Simulation summary

Calculations on a (001)-oriented surface of AgPbAsS3 (P2_1/c) (10.9 Å film) with TASK yield a calculated smallest direct gap of 2.516 eV. Calculations on the (100) surface of Tl2HgGeTe4 (I-42m) (12.5 Å film) with r²SCAN yield a calculated smallest direct gap of 0.872 eV. With GGA-PBEsol, we obtain for the (001) surface of CaSnF6 (Fm-3m) (8.4 Å film) a calculated smallest direct gap of 5.385 eV. With HISS, we obtain for the (100) surface of RbLiBr2 (P4/nmm) (10.0 Å film) a calculated smallest direct gap of 5.939 eV. In the lab, AgInTe2 (I-42d) shows a smallest direct gap of 1.12 eV (300 K, absorption). Calculations on silver indium telluride (AgInTe2) (Pna2_1) with N12-SX yield a calculated smallest direct gap of 1.002 eV. Calculations on a (010)-oriented surface of Cs2CaClI3 (Immm) (12.1 Å film) with vdW-DF-C09 yield a calculated smallest direct gap of 3.986 eV. Calculations on a (100)-oriented surface of KBiO2 (C2/c) (6.4 Å film) with mTASK yield a calculated smallest direct gap of 3.772 eV. With HSE06, we obtain for the (100) surface of Sc4GeO8 (C2/m) (10.1 Å film) a calculated smallest direct gap of 5.771 eV. With HSE06, we obtain for a (110)-oriented surface of half-Heusler ZrPdGe (10.8 Å film) a calculated smallest direct gap of 0.465 eV. With r²SCAN, we obtain for GaBN2 (P3m1) a calculated smallest direct gap of 3.790 eV. With HSE06, we obtain for TlGeSbBr6 (P312) a calculated smallest direct gap of 2.782 eV. Calculations on the (11-20) surface of Sc2PAs (P63/mmc) (3.8 Å film) with HSE06 yield a calculated smallest direct gap of 1.786 eV. Calculations on MgZnS2 (Pnma) with HSE06 yield a calculated smallest direct gap of 3.677 eV. Calculations on a nanosheet of In2Ga2S3Se (Cm) (2 layers) with rev-vdW-DF2 yield a calculated smallest direct gap of 1.403 eV. With HSE03, we obtain for a (110)-oriented surface of RbLiZnO2 (C2/m) (12.7 Å film) a calculated smallest direct gap of 2.692 eV. Calculations on a sheet of BiSF (P3m1) (3 layers) with r²SCAN+D3(BJ) yield a calculated smallest direct gap of 0.457 eV.